Calculated properties

Calculations on InGaZnO4 [R3m] (+0.75% uniaxial strain along [1-100]) with PET-OMat-S (machine-learned potential) yield a total energy per atom referenced to zero strain of 0.310 meV per atom and a uniaxial stress (tension positive) of 1.107 GPa.

With PET-MAD-S 1.6 (machine-learned potential), we obtain for Y3Ti3Al2C2 [P4mm] (+3% biaxial strain in the (100) plane) a total energy per atom referenced to zero strain of 21.11 meV per atom and a mean in-plane stress σ_∥ (positive = tensile) of 5.370 GPa.